α-cristobalite SiO₂(101) at a single-silanol coverage of 4.9 groups/nm², etch step (*CH2)SiF(CH3)2 + HCl(g) → *CH3 + SiClF(CH3)2(g) (HCl breaking the last Si-C back bond), A_cell = 1.63 nm² by r²SCAN+rVV10 (remark: not checked against measurements) → E_ads = E(surface + reactant) − E(surface) − E(reactant) -0.40 eV, energy of reaction for infinitely separated reactants and products -0.66 eV, relative energy of the adsorbed product state (separated reactants = 0) -1.09 eV, energy required to desorb the volatile reaction product 0.42 eV
hydroxylated m-ZrO₂(-111) slab with 4.5 bridge-bonded OH per nm² of surface, surface O atom (bonded to 3 Zr, and to S of the adsorbate; 0.7 Å below the adsorbate-free surface's top heavy atom) beside reacted SOCl2 (split into OS (on O and Zr), HCl (with H from the slab, on Zr) and Cl (on Zr)), adsorbate coverage of 0.75 per nm² by PBEsol ΔSCF on r²SCAN+rVV10 geometries (remark: its lab check passed, but had no case like this; other products may be lower) → O 1s binding energy (referenced to the vacuum level of the adsorbate-free surface, calibrated to one measured line) 536.70 eV, ΔEB(O 1s) relative to the substrate line 1.87 eV
AlN (amorphous), reaction Al-N + CH3OH → Al-OCH3 + H-N of one molecule with one Al-N bond, after reaction at a representative 1.89 Å Al–N bond, attacked Al with 4 N neighbours, leaving N with 4 Al at 100°, 121°, 122° to the bond by r²SCAN+rVV10 (remark: a learned potential made the glass; other bonds change too; the molecule falls apart with no barrier; the attacked bond doesn't fully break) → d(Al–N) between the attacked and leaving atoms 1.98 Å, interatomic distance from the attacked Al center to the O of the reacting molecule 2.22 Å, distance between the O of the molecule and the transferred H 2.54 Å, d(N_leaving–H_transferred) 1.03 Å
OZn, Na_Zn-N_O pair, most favourable atomic arrangement for each defect charge by DD-r²SCAN (remark: not checked against measurements) → lowest principal value of the elastic dipole tensor for q = -1, EF = E_VBM (positive = expansive) 4.7 eV, middle principal elastic dipole moment at charge -1, Fermi level at VBM (sign convention: positive expands the crystal) 7.0 eV, most positive principal value of the elastic dipole tensor for charge state -1, Fermi level pinned at the VBM (positive for an expansive defect) 7.0 eV
a-Si₃N₄ (NH₂ areal density = 4.3 nm⁻², NH areal density = 4.3 nm⁻²), etch step (*N)3Si(OH) + H2O(g) + H2O(g) → (*N)2Si(OH)2 + *NH + H2O(g) (H2O breaking the Si-N back bond, with a second H2O as the proton's relay), cleavage of the 1.78 Å bond of the Si initially coordinated by O at 1.65 Å and N at 1.73, 1.78 and 1.79 Å, cell area 1.16 nm² by HSE06-D3(BJ)//r²SCAN+rVV10 (remark: r2SCAN+rVV10 missed its lab check on barriers; a higher saddle may lie on the way; its edge-sharing tetrahedra may be unusually reactive; one patch of a glass that a learned potential made; one site of one small amorphous model; the surface is metastable, as it has a lower form) → intrinsic activation barrier (referenced to the adsorbed reactants) 1.77 eV, transition-state energy relative to the separated reactants 0.34 eV, backward activation energy Ea,b (adsorbed products as reference) 0.92 eV
aqueous hydrolysis of the B-N bond in the boron nitride cluster model B(NH₂)(OH)-NHB(NH₂)₂, associative reaction in pure water with 3 more waters included explicitly by DLPNO-CCSD(T)/CBS//B3LYP-D4 plus ωB97M-V/SMD solvation (remark: this method missed its lab check; the change with temperature is unreliable) → common logarithm of the transition-state theory (TST) rate per bond per second in pure water at 80 °C -2.7, common logarithm of the transition-state theory (TST) rate per bond per second in pure water at 160 °C -1.6
pristine Ir(111), band of the symmetric C-H stretch of CH2 bonded to C and Zn (one mode per cell) at the reacting site after the step ZnEt2 → ZnEt* + Et*, 1.0 nm² per periodic cell by r²SCAN+rVV10 (remark: such values missed their lab check in r2SCAN+rVV10; noisy force constants; the product may have lower forms) → ω_harm 3019 1/cm, Morse estimate of the anharmonic vibrational wave number 2887 1/cm, harmonic frequency with H replaced by D 2192 1/cm
single Ir adatom on single-layer WS₂ with its in-plane lattice constant expanded by 3% in both directions by r²SCAN+rVV10 (remark: this method missed its lab check on metal adatoms) → energy change on adsorbing an isolated atom on the surface (negative if bound) -2.976 eV